Calculated properties

- α-cristobalite SiO2(101) with 4.9 single silanols per nm², O atom (in C6H20HfN3O3Zr; bonded to H, Hf and Zr) of the adsorbed product of the step Hf-O-H* + Zr(NMe2)4 → Hf-O-Zr(NMe2)3* + HNMe2 (earlier: HfCl4 binds at O-H and loses Cl as HCl, then H2O replaces the grafted group's Cl with OH, releasing HCl (three times)), coverage 0.61 per nm²: r2SCAN on r2SCAN+rVV10 geometries (remark: the product may have lower forms) Bader charge on O in the ground state -1.33 e, Bader charge on core-ionised O, counting the hole's positive charge -0.82 e, adsorbate's uptake of Bader electrons in response to core ionisation (overstates the charge transfer) 0.13